Calculated properties

Within DFT-r2SCAN, Y2ZnIn (space group Fm-3m, cubic) is found to have a real part of the dielectric function at 633 nm of 1.3 and an ε_2 at 633 nm of 23.

Within DFT-r2SCAN, Ti3CrIr2 (space group Cmmm, orthorhombic) is found to have a real part of the dielectric function at 633 nm of 8.1 and an ε_2 at 633 nm of 41.

BaPd2P2 (space group P4/mmm, tetragonal) was studied in DFT-r2SCAN, where its real part of the dielectric function at 633 nm equals 1.6 and its ε_2 at 633 nm equals 6.3.

Within DFT-r2SCAN, Cu3AuSn (space group P213, cubic) is found to have a real part of the dielectric function at 633 nm of -19 and an ε_2 at 633 nm of 11.

Within DFT-r2SCAN, PtZn8 (space group I4/mmm, tetragonal) is found to have a real part of the dielectric function at 633 nm of -25 and an ε_2 at 633 nm of 22.

Ba2MgAu6Al (space group R-3m, rhombohedral) was studied in DFT-r2SCAN, where its real part of the dielectric function at 633 nm equals -5.8 and its ε_2 at 633 nm equals 15.

Ni9InSi2 (space group P4/mmm, tetragonal) was studied in DFT-r2SCAN, where its real part of the dielectric function at 633 nm equals -14 and its ε_2 at 633 nm equals 25.

Within DFT-r2SCAN, CaTaRu2 (space group P4/mmm, tetragonal) is found to have a real part of the dielectric function at 633 nm of 2.7 and an ε_2 at 633 nm of 14.